Computed values

According to r²SCAN+rVV10, ZrSn2O4 (P21/c) has an E_f of -2.42 eV per atom.
At the r²SCANh level, ReMg16As7N24 (Pm, no. 6) shows an E_f of -0.65 eV per atom.
According to r²SCAN+rVV10, BaPaReN4 (P4/nmm) has an E_f of -1.17 eV per atom.
According to r²SCAN+rVV10, AlMg3K24I32 (Fm-3m, no. 225) has an E_f of -1.53 eV per atom.
According to r²SCAN+rVV10, In7GeCAs7S32 (P1, no. 1) (non-spin-polarized) has an E_f of -0.25 eV per atom.
At the r²SCANh level, BaZn7Sc16O32 (P-43m) shows an E_f of -3.26 eV per atom.
At the HSE06+D3 level, In3GaN4 (P63mc) shows an E_f of -0.16 eV per atom.
At the r²SCAN+rVV10 level, Bi6Zn2Te4Se2S5 (P3m1) shows an E_f of -0.42 eV per atom.
According to DFT (r2SCAN), Zn4Li13N7 (R-3m, no. 166) has an E_f of -0.46 eV per atom.
At the r²SCAN+rVV10 level, PbWTe3 (P-1) shows an E_f of -0.23 eV per atom.
According to r²SCAN+rVV10, brucite-type zinc hydroxide has an E_f of -1.29 eV per atom. When Zn(OH)2 (β) is measured, the formation enthalpy is -1.331 eV/atom (298 K).
According to r²SCAN+rVV10, VCd28Li3Se32 (P-42m, no. 111) has an E_f of -0.74 eV per atom.
According to DFT (r2SCAN), RhY4Se3 (Cmcm, no. 63) has an E_f of -1.62 eV per atom.
According to DFT (r2SCAN), KCaSCl (Pnma) has an E_f of -2.19 eV per atom.
At the r²SCAN+rVV10 level, Sn7PbSr8K8HCl38F (P1, no. 1) shows an E_f of -2.13 eV per atom.
At the rev-vdW-DF2 level, Y2Rb2S3 (R-3m, no. 166) shows an E_f of -1.72 eV per atom.
According to hybrid DFT (HSE06), AlCuI4 (I-4, no. 82) has an E_f of -0.68 eV per atom.
According to DFT (r2SCAN), BiY2O2 (I4/mmm, no. 139) has an E_f of -2.94 eV per atom.
At the r²SCAN+rVV10 level, Sc2MgTe4 (Pnma, no. 62) shows an E_f of -1.28 eV per atom.
According to r²SCAN+rVV10, ZrCuCsSe3 (Cmcm, no. 63) has an E_f of -1.35 eV per atom.
According to DFT (r2SCAN), ThSc7ErCa3O16 (P2_1, no. 4) has an E_f of -3.62 eV per atom.
At the DFT (r2SCAN) level, Ti2Sc4C5 (C2/m, no. 12) shows an E_f of -0.70 eV per atom.
According to r²SCAN+rVV10, La2CaO2F4 (I4/mmm, no. 139) has an E_f of -4.21 eV per atom.
According to r²SCAN+rVV10, CsLi2TlTiO4 (P-1) has an E_f of -2.24 eV per atom.
According to PBE0, Ti8LaCa6LiO24 (Pm, no. 6) has an E_f of -3.27 eV per atom.
At the DFT (r2SCAN) level, NaLa2OsO6 (P21/c) shows an E_f of -2.65 eV per atom.
According to DFT (PBEsol), AlInO3 (C2/m, no. 12) has an E_f of -2.31 eV per atom.
At the r²SCANh level, PbCu16In8B7Se31Cl (P1) shows an E_f of -0.41 eV per atom.
According to DFT (r2SCAN), Ir6Y7 (R-3m, no. 166) (non-spin-polarized) has an E_f of -0.78 eV per atom.
At the DFT (r2SCAN) level, Ti2Sc3Si3 (P6_3/mcm, no. 193) shows an E_f of -0.79 eV per atom.
According to DFT (r2SCAN), yttrium metaborate (Ibam, no. 72) has an E_f of -2.97 eV per atom.
At the DFT (r2SCAN) level, Ni9Fe3Mg2P7 (P-6, no. 174) shows an E_f of -0.54 eV per atom.